DFT results

According to LAK on r²SCAN geometries, a Ga atom (neighbours O at 1.80, 1.83, 1.86 and 1.87 Å; nearest metal Ga at 3.04 Å; 3.36 Å from the defect) at an O vacancy holding one H (charge 0; as H on metal; the missing O was bonded to 2 Ga and 1 Zn; nearest metals Ga at 1.6 Å, Zn at 2.1 Å, Ga at 2.8 Å, Ga at 3.1 Å and Ga at 3.2 Å) in non-crystalline Ga-Zn oxide of metal composition Ga:Zn = 5:1 (remark: a learned potential made the glass; this form is never the stable one in HSE06) has a s-like net spin within the atom's PAW radius of 0.005 electrons, an atomic p spin population (PAW sphere) of 0.005 electrons and a n_d↑ − n_d↓ in the atom's PAW sphere of 0.001 electrons. According to r²SCAN+rVV10, EtSH adsorbed on α-cristobalite SiO2(101) with 4.9 Si-H per nm² (coverage 0.61 per nm², intact) (remark: not checked against measurements) has an adsorption energy (negative if bound) of -0.32 eV. At the rev-vdW-DF2 level, CH₃CH₂O adsorbed on PF₃-precovered Rh(111) with 3.0 PF₃ per nm² (surface cell area 1.01 nm²) (remark: this method missed its lab check on clean surfaces) shows a formation energy referenced to gas-phase CH₄, H₂O and H₂ of 1.11 eV and a coverage-induced change in adsorption energy from the clean surface (positive if weaker) of -0.08 eV. At the PBE0-D3(BJ)//ωB97X-D3(BJ) level, the gas-phase dissociation CoCp(CO)(py) → Co(CO)(py) + Cp (py: pyridine) (remark: not checked against measurements; a ground state's spin is unsure) shows a 0 K bond dissociation energy of 2.81 eV.